First-principles data

Crystal	Space group	System	Functional	Remark	Result
wurtzite GaN	P63mc	Fe on Ga's site next to Sc on Ga's site, charge 0, spin 5/2, about C1 symmetry, nucleus: Ga with 4 N at 1.94 to 1.95 Å, 3.21 Å from the atom with the most spin	PBEsol on HSE06 geometries	the sign means little, as η is near 1	⁶⁹Ga quadrupole coupling constant -1.95 MHz
monoclinic Ga₂O₃	-	Fe_Ga, charge -1, spin 2, on the Ga site with 6 O at a mean 2.00 Å, about Cs symmetry, nucleus: Ga with 4 O at 1.80 to 1.88 Å, 3.28 Å from the atom with the most spin, mean of 2 alike	DD-PBE0 on HSE06 geometries	-	⁶⁹Ga quadrupole coupling constant -21.9 MHz; Voronoi atomic spin population ρ 0.002 electrons